First-principles data

Crystal, System, Theory, Remark, Largest force drawing O back toward the surface [eV/Å], O height change z − z0 at the peak restoring force [Å], Angle between the flight direction and the surface normal as the O comes clear [°], Parallel kinetic energy E∥ of O on clearing the surface [eV], Lattice kinetic energy as the departing O atom clears the slab [eV], Maximum substrate atom displacement at the moment of O escape [Å]
bare amorphous HfO2, "recoil ejection of O from the surface, kick along the outward normal to the O atom, which has 4 O-Hf bonds to the surface and lies 2.20 Å below the highest atom, 1.19 nm² cell at 0 K, one trajectory after a recoil of 11.48 eV", r²SCAN molecular dynamics, a learned potential made the glass, 5.18, 1.61, 11, 0.03, 0.52, 0.21